Calculated properties

Q: What does rev-vdW-DF2 give for pseudomorphic Rh/Mo(110) (remark: the same calculation in r2SCAN+rVV10 missed its lab check on wetting)?
A: The energy change per atom on transferring metal from its unstrained bulk to monolayer 1 (negative when it wets) is -0.59 eV, the layer 2 addition energy per atom, relative to the equilibrium bulk metal is 0.48 eV, the layer 3 addition energy per atom, relative to the equilibrium bulk metal is 0.17 eV, the formation energy of the first monolayer per unit area, from the bulk metal and the bare substrate is -1.35 J m⁻², the mean adatom binding energy in the first ML, gas-phase atom reference (positive = bound) is 6.70 eV and the energy per atom to bury the first monolayer beneath the top substrate layer is 0.62 eV.

Task: estimate the r2SCAN+rVV10 result for pseudomorphic Ta/Os(0001) (remark: this method missed its lab check on wetting).
Answer: energy change per atom on transferring metal from its unstrained bulk to monolayer 1 (negative when it wets) 0.00 eV, layer 2 addition energy per atom, relative to the equilibrium bulk metal 0.24 eV, layer 3 addition energy per atom, relative to the equilibrium bulk metal 0.38 eV, formation energy of the first monolayer per unit area, from the bulk metal and the bare substrate 0.01 J m⁻², mean adatom binding energy in the first ML, gas-phase atom reference (positive = bound) 8.30 eV and energy per atom to bury the first monolayer beneath the top substrate layer 0.07 eV

Task: estimate the RPBE result for pseudomorphic V on Al(111) (remark: the same calculation in r2SCAN+rVV10 missed its lab check on wetting).
Answer: energy change per atom on transferring metal from its unstrained bulk to monolayer 1 (negative when it wets) 0.84 eV, layer 2 addition energy per atom, relative to the equilibrium bulk metal -0.17 eV, layer 3 addition energy per atom, relative to the equilibrium bulk metal 0.13 eV, formation energy of the first monolayer per unit area, from the bulk metal and the bare substrate 1.87 J m⁻², mean adatom binding energy in the first ML, gas-phase atom reference (positive = bound) 3.99 eV and energy per atom to bury the first monolayer beneath the top substrate layer -1.00 eV

Q: What does PBEsol give for pseudomorphic W/Au(100) (remark: the same calculation in r2SCAN+rVV10 missed its lab check on wetting; a stack has a lower form in a 2×2 cell)?
A: The energy change per atom on transferring metal from its unstrained bulk to monolayer 1 (negative when it wets) is 2.21 eV, the layer 2 addition energy per atom, relative to the equilibrium bulk metal is 0.07 eV, the layer 3 addition energy per atom, relative to the equilibrium bulk metal is 0.60 eV, the formation energy of the first monolayer per unit area, from the bulk metal and the bare substrate is 4.26 J m⁻², the mean adatom binding energy in the first ML, gas-phase atom reference (positive = bound) is 6.93 eV and the energy per atom to bury the first monolayer beneath the top substrate layer is -1.34 eV.

Q: What does rev-vdW-DF2 give for pseudomorphic V on fcc Co(110) (remark: the same calculation in r2SCAN+rVV10 missed its lab check on wetting)?
A: The energy change per atom on transferring metal from its unstrained bulk to monolayer 1 (negative when it wets) is 0.01 eV, the layer 2 addition energy per atom, relative to the equilibrium bulk metal is 0.23 eV, the layer 3 addition energy per atom, relative to the equilibrium bulk metal is 0.13 eV, the formation energy of the first monolayer per unit area, from the bulk metal and the bare substrate is 0.02 J m⁻² and the energy per atom to bury the first monolayer beneath the top substrate layer is -0.12 eV.

Task: estimate the PBEsol result for pseudomorphic Fe on Re(0001) (remark: the same calculation in r2SCAN+rVV10 missed its lab check on wetting; a layer relaxed to another structure in this method).
Answer: energy change per atom on transferring metal from its unstrained bulk to monolayer 1 (negative when it wets) 0.24 eV, layer 2 addition energy per atom, relative to the equilibrium bulk metal 0.12 eV, formation energy of the first monolayer per unit area, from the bulk metal and the bare substrate 0.60 J m⁻², mean adatom binding energy in the first ML, gas-phase atom reference (positive = bound) 5.41 eV and energy per atom to bury the first monolayer beneath the top substrate layer 0.17 eV

Q: What does r2SCAN+rVV10 give for pseudomorphic Cu/Ag(100) (remark: this method missed its lab check on wetting)?
A: The energy change per atom on transferring metal from its unstrained bulk to monolayer 1 (negative when it wets) is 0.57 eV, the layer 2 addition energy per atom, relative to the equilibrium bulk metal is 0.04 eV, the layer 3 addition energy per atom, relative to the equilibrium bulk metal is 0.07 eV, the formation energy of the first monolayer per unit area, from the bulk metal and the bare substrate is 1.10 J m⁻², the mean adatom binding energy in the first ML, gas-phase atom reference (positive = bound) is 3.57 eV and the energy per atom to bury the first monolayer beneath the top substrate layer is -0.33 eV.

Q: What does RPBE give for a pseudomorphic Zr film on the bare TaC(100) surface (remark: the same calculation in r2SCAN+rVV10 missed its lab check on wetting)?
A: The energy change per atom on transferring metal from its unstrained bulk to monolayer 1 (negative when it wets) is -0.23 eV, the layer 2 addition energy per atom, relative to the equilibrium bulk metal is 0.01 eV, the layer 3 addition energy per atom, relative to the equilibrium bulk metal is 0.01 eV, the formation energy of the first monolayer per unit area, from the bulk metal and the bare substrate is -0.38 J m⁻² and the mean adatom binding energy in the first ML, gas-phase atom reference (positive = bound) is 5.89 eV.

Task: estimate the PBEsol result for pseudomorphic Zn/Ir(110) (remark: the same calculation in r2SCAN+rVV10 missed its lab check on wetting).
Answer: energy change per atom on transferring metal from its unstrained bulk to monolayer 1 (negative when it wets) -1.50 eV, layer 2 addition energy per atom, relative to the equilibrium bulk metal 0.09 eV, layer 3 addition energy per atom, relative to the equilibrium bulk metal -0.14 eV, formation energy of the first monolayer per unit area, from the bulk metal and the bare substrate -2.31 J m⁻², mean adatom binding energy in the first ML, gas-phase atom reference (positive = bound) 3.08 eV and energy per atom to bury the first monolayer beneath the top substrate layer 1.25 eV

Q: What does r2SCAN+rVV10 give for pseudomorphic Rh on bare TiN(111), ending in Ti (remark: this method missed its lab check on wetting; the slab's magnetism may be an artefact)?
A: The energy change per atom on transferring metal from its unstrained bulk to monolayer 1 (negative when it wets) is -0.92 eV, the layer 2 addition energy per atom, relative to the equilibrium bulk metal is 0.83 eV, the layer 3 addition energy per atom, relative to the equilibrium bulk metal is 0.27 eV, the formation energy of the first monolayer per unit area, from the bulk metal and the bare substrate is -1.90 J m⁻² and the mean adatom binding energy in the first ML, gas-phase atom reference (positive = bound) is 6.71 eV.

Task: estimate the rev-vdW-DF2 result for pseudomorphic V/Pd(100) (remark: the same calculation in r2SCAN+rVV10 missed its lab check on wetting).
Answer: energy change per atom on transferring metal from its unstrained bulk to monolayer 1 (negative when it wets) 0.42 eV, layer 2 addition energy per atom, relative to the equilibrium bulk metal -0.37 eV, layer 3 addition energy per atom, relative to the equilibrium bulk metal 0.17 eV, formation energy of the first monolayer per unit area, from the bulk metal and the bare substrate 0.87 J m⁻² and energy per atom to bury the first monolayer beneath the top substrate layer -1.45 eV

Q: What does rev-vdW-DF2 give for pseudomorphic Co/Os(0001) (remark: the same calculation in r2SCAN+rVV10 missed its lab check on wetting)?
A: The energy change per atom on transferring metal from its unstrained bulk to monolayer 1 (negative when it wets) is 0.00 eV, the layer 2 addition energy per atom, relative to the equilibrium bulk metal is 0.15 eV, the layer 3 addition energy per atom, relative to the equilibrium bulk metal is 0.27 eV, the formation energy of the first monolayer per unit area, from the bulk metal and the bare substrate is -0.01 J m⁻², the mean adatom binding energy in the first ML, gas-phase atom reference (positive = bound) is 5.17 eV and the energy per atom to bury the first monolayer beneath the top substrate layer is 0.42 eV.

Task: estimate the rev-vdW-DF2 result for pseudomorphic Pd/Fe(100) (remark: the same calculation in r2SCAN+rVV10 missed its lab check on wetting).
Answer: energy change per atom on transferring metal from its unstrained bulk to monolayer 1 (negative when it wets) -0.65 eV, layer 2 addition energy per atom, relative to the equilibrium bulk metal 0.04 eV, layer 3 addition energy per atom, relative to the equilibrium bulk metal 0.03 eV, formation energy of the first monolayer per unit area, from the bulk metal and the bare substrate -1.31 J m⁻², mean adatom binding energy in the first ML, gas-phase atom reference (positive = bound) 4.67 eV and energy per atom to bury the first monolayer beneath the top substrate layer 0.73 eV

Q: What does r2SCAN+rVV10 give for a pseudomorphic Nb film on the bare TiC(100) surface (remark: this method missed its lab check on wetting)?
A: The energy change per atom on transferring metal from its unstrained bulk to monolayer 1 (negative when it wets) is 0.54 eV, the layer 2 addition energy per atom, relative to the equilibrium bulk metal is 0.31 eV, the layer 3 addition energy per atom, relative to the equilibrium bulk metal is 0.13 eV, the formation energy of the first monolayer per unit area, from the bulk metal and the bare substrate is 0.92 J m⁻² and the mean adatom binding energy in the first ML, gas-phase atom reference (positive = bound) is 6.22 eV.

Task: estimate the RPBE result for pseudomorphic Ti on Re(0001) (remark: the same calculation in r2SCAN+rVV10 missed its lab check on wetting).
Answer: energy change per atom on transferring metal from its unstrained bulk to monolayer 1 (negative when it wets) -0.23 eV, layer 2 addition energy per atom, relative to the equilibrium bulk metal 0.13 eV, layer 3 addition energy per atom, relative to the equilibrium bulk metal 0.13 eV, formation energy of the first monolayer per unit area, from the bulk metal and the bare substrate -0.55 J m⁻², mean adatom binding energy in the first ML, gas-phase atom reference (positive = bound) 5.04 eV and energy per atom to bury the first monolayer beneath the top substrate layer 0.04 eV

Q: What does r2SCAN+rVV10 give for pseudomorphic Rh/Ni(110) (remark: this method missed its lab check on wetting)?
A: The energy change per atom on transferring metal from its unstrained bulk to monolayer 1 (negative when it wets) is 0.14 eV, the layer 2 addition energy per atom, relative to the equilibrium bulk metal is 0.48 eV, the layer 3 addition energy per atom, relative to the equilibrium bulk metal is 0.33 eV, the formation energy of the first monolayer per unit area, from the bulk metal and the bare substrate is 0.27 J m⁻², the mean adatom binding energy in the first ML, gas-phase atom reference (positive = bound) is 5.64 eV and the energy per atom to bury the first monolayer beneath the top substrate layer is -0.05 eV.

Q: What does rev-vdW-DF2 give for pseudomorphic Os on Au(100) (remark: the same calculation in r2SCAN+rVV10 missed its lab check on wetting)?
A: The energy change per atom on transferring metal from its unstrained bulk to monolayer 1 (negative when it wets) is 2.92 eV, the layer 2 addition energy per atom, relative to the equilibrium bulk metal is -0.76 eV, the layer 3 addition energy per atom, relative to the equilibrium bulk metal is 1.07 eV, the formation energy of the first monolayer per unit area, from the bulk metal and the bare substrate is 5.47 J m⁻², the mean adatom binding energy in the first ML, gas-phase atom reference (positive = bound) is 5.79 eV and the energy per atom to bury the first monolayer beneath the top substrate layer is -0.99 eV.

Q: What does PBEsol give for pseudomorphic Ti/Nb(110) (remark: the same calculation in r2SCAN+rVV10 missed its lab check on wetting)?
A: The energy change per atom on transferring metal from its unstrained bulk to monolayer 1 (negative when it wets) is -0.09 eV, the layer 2 addition energy per atom, relative to the equilibrium bulk metal is -0.01 eV, the layer 3 addition energy per atom, relative to the equilibrium bulk metal is 0.07 eV, the formation energy of the first monolayer per unit area, from the bulk metal and the bare substrate is -0.19 J m⁻², the mean adatom binding energy in the first ML, gas-phase atom reference (positive = bound) is 5.91 eV and the energy per atom to bury the first monolayer beneath the top substrate layer is 0.15 eV.

Q: What does RPBE give for pseudomorphic Re/Nb(110) (remark: the same calculation in r2SCAN+rVV10 missed its lab check on wetting)?
A: The energy change per atom on transferring metal from its unstrained bulk to monolayer 1 (negative when it wets) is 0.26 eV, the layer 2 addition energy per atom, relative to the equilibrium bulk metal is 0.59 eV, the layer 3 addition energy per atom, relative to the equilibrium bulk metal is 0.17 eV, the formation energy of the first monolayer per unit area, from the bulk metal and the bare substrate is 0.54 J m⁻², the mean adatom binding energy in the first ML, gas-phase atom reference (positive = bound) is 6.78 eV and the energy per atom to bury the first monolayer beneath the top substrate layer is -0.44 eV.

Q: What does r2SCAN+rVV10 give for pseudomorphic Pd on Ir(100) (remark: this method missed its lab check on wetting; this method wrongly makes the bulk metal magnetic)?
A: The energy change per atom on transferring metal from its unstrained bulk to monolayer 1 (negative when it wets) is -0.55 eV, the layer 2 addition energy per atom, relative to the equilibrium bulk metal is -0.03 eV, the layer 3 addition energy per atom, relative to the equilibrium bulk metal is 0.06 eV and the formation energy of the first monolayer per unit area, from the bulk metal and the bare substrate is -1.21 J m⁻².

Task: estimate the RPBE result for pseudomorphic Rh/Au(110) (remark: the same calculation in r2SCAN+rVV10 missed its lab check on wetting).
Answer: energy change per atom on transferring metal from its unstrained bulk to monolayer 1 (negative when it wets) 1.17 eV, layer 2 addition energy per atom, relative to the equilibrium bulk metal 0.41 eV, formation energy of the first monolayer per unit area, from the bulk metal and the bare substrate 1.50 J m⁻², mean adatom binding energy in the first ML, gas-phase atom reference (positive = bound) 3.82 eV and energy per atom to bury the first monolayer beneath the top substrate layer -0.39 eV

Task: estimate the RPBE result for pseudomorphic Pb/Zr(0001) (remark: the same calculation in r2SCAN+rVV10 missed its lab check on wetting; the slab's magnetism may be an artefact).
Answer: energy change per atom on transferring metal from its unstrained bulk to monolayer 1 (negative when it wets) -0.72 eV, layer 2 addition energy per atom, relative to the equilibrium bulk metal 0.28 eV, formation energy of the first monolayer per unit area, from the bulk metal and the bare substrate -1.25 J m⁻², mean adatom binding energy in the first ML, gas-phase atom reference (positive = bound) 3.22 eV and energy per atom to bury the first monolayer beneath the top substrate layer 0.77 eV

Task: estimate the r2SCAN+rVV10 result for pseudomorphic Ir/Nb(110) (remark: this method missed its lab check on wetting).
Answer: energy change per atom on transferring metal from its unstrained bulk to monolayer 1 (negative when it wets) -0.25 eV, layer 2 addition energy per atom, relative to the equilibrium bulk metal 0.80 eV, layer 3 addition energy per atom, relative to the equilibrium bulk metal 0.40 eV, formation energy of the first monolayer per unit area, from the bulk metal and the bare substrate -0.52 J m⁻², mean adatom binding energy in the first ML, gas-phase atom reference (positive = bound) 7.83 eV and energy per atom to bury the first monolayer beneath the top substrate layer -0.14 eV

Q: What does RPBE give for pseudomorphic Ru on Nb(100) (remark: the same calculation in r2SCAN+rVV10 missed its lab check on wetting)?
A: The energy change per atom on transferring metal from its unstrained bulk to monolayer 1 (negative when it wets) is -0.61 eV, the layer 2 addition energy per atom, relative to the equilibrium bulk metal is 0.85 eV, the layer 3 addition energy per atom, relative to the equilibrium bulk metal is 0.59 eV, the formation energy of the first monolayer per unit area, from the bulk metal and the bare substrate is -0.88 J m⁻², the mean adatom binding energy in the first ML, gas-phase atom reference (positive = bound) is 6.59 eV and the energy per atom to bury the first monolayer beneath the top substrate layer is 0.37 eV.